crystal & space group & case & theory & remark & result \\
\hline
t-phase ZrO$_2$ (space group P42/nmc) with 6.25 cation% Sr and 6.25 cation% Mo & - & cell and ions relaxed to zero stress, single Zr$_{28}$Sr$_2$Mo$_2$O$_{64}$ SQS cell & r²SCAN+rVV10 & - & density 5.965 g/cm³; effective polar phonon frequency 240 cm^-1 \\
gas-phase reaction Sn(tBu)(NMe2)3 → SnH(tBu)(NMe2)2 + MeN=CH2 & - & - & ωB97M(2)//PBE0-D3(BJ) & not checked against measurements & reaction enthalpy at 298 K 99.5 kJ mol⁻¹ \\
wurtzite Al$_{0.67}$Sc$_{0.33}$N with 4.17% Zn and 4.17% Si on the cation sublattice & - & no applied stress, one SQS realization with cell contents Al$_{28}$Sc$_{16}$Si$_2$Zn$_2$N$_{48}$, uniformly poled (one domain) & LDA & not checked against measurements & piezoelectric tensor element e33 2.82 C m⁻²; piezoelectric tensor element e31 -0.79 C m⁻²; piezoelectric tensor element e15 -0.28 C m⁻²; e31,f piezoelectric coefficient of a substrate-clamped film -2.90 C m⁻² \\
amorphous 3:1:1 indium-gallium-zinc oxide & - & Zn atom (bonded to 4 O and 1 H; to 5 O without the defect; 1.87 Å from the defect) at an O vacancy holding two H (charge 0; as two H on metals; the missing O was bonded to 1 In and 3 Zn; nearest metals Zn at 1.9 Å, Zn at 2.1 Å, In at 2.1 Å, Zn at 2.8 Å and Zn at 3.3 Å) & r²SCAN & not checked against measurements; a learned potential made the glass; with the core hole its sign may differ & Zn 1s XPS binding energy shift (initial-state approximation) referenced to the mean of all Zn sites in the defect-free film 0.51 eV; Zn 1s binding energy shift without final-state effects, relative to the same atom in the absence of the defect 0.47 eV \\
4H-SiC & P63mc & interstitial Ti, 4H polytype, charge +1, spin 3/2, about C3v symmetry, nucleus: Ti with 6 C at 2.12 to 2.34 Å and 6 Si at 2.22 to 2.47 Å, part of the defect and with the most spin & PBEsol on HSE06 geometries & transition-metal guests' couplings missed their lab check; the orbital term is left out, and may be large & A$_{dip}$(⁴⁷Ti) (A∥ = A$_{iso}$ + 2A_dip) -0.01 MHz \\
gas-phase reaction BMe2(NHEt) → BHMe2 + HN=CHMe & - & - & transition-state theory on ωB97M-V//PBE0-D3(BJ) & not checked against measurements & base-10 logarithm of the high-pressure limiting rate constant (in s⁻¹) at 200 °C -13.0; base-10 logarithm of the high-pressure limiting rate constant (in s⁻¹) at 300 °C -8.5; base-10 logarithm of the high-pressure limiting rate constant (in s⁻¹) at 400 °C -5.3 \\
gas-phase dissociative electron attachment e⁻ + AlMe2(OEt) → AlMe(OEt) + CH3⁻ & - & - & PBE0-D3(BJ)//ωB97X-D3(BJ) & not checked against measurements & 0 K thermochemical threshold energy 3.44 eV \\
NO adsorbed at the Ni-terminated (100) face of δ-Ni$_2$Si, with axes b < a < c & - & - & rev-vdW-DF2 & - & shortest N–Ni bond length between adsorbate and surface 1.67 Å; N–O bond distance in the adsorbate 1.16 Å \\